## rhombohedral Cd₃Zn₂Se₂Te₃ [R3m, rhombohedral]
Stillinger-Weber (force field) results
Hill-averaged shear modulus GH: 23.90 GPa
modulus of elasticity (Hill average): 61.93 GPa
single-crystal elastic constant C11: 83.49 GPa
single-crystal elastic constant C12: 34.06 GPa
single-crystal elastic constant C13: 32.57 GPa
single-crystal elastic constant C33: 89.85 GPa